Simulation summary

compound & system & theory & remark & quadrupole coupling C_Q of ⁶⁷Zn [MHz] \\
\hline
reduced-density amorphous InGaZnO$_4$ (ρ = 5.24 g cm⁻³) & Zn atom (bonded to 5 O; 2.50 Å from the defect) at interstitial H (charge -1; as a hydroxyl; nearest metals Zn at 2.5 Å, In at 2.7 Å, In at 2.9 Å, Zn at 3.0 Å and In at 3.4 Å) & LAK on r²SCAN geometries & such values missed their lab check; a learned potential made the glass; the structure isn't a minimum in HSE06; it may ionize in a larger cell; metals trap two of the electrons, and in HSE06 such forms are almost never as stable as charge +1 & -18.6 \\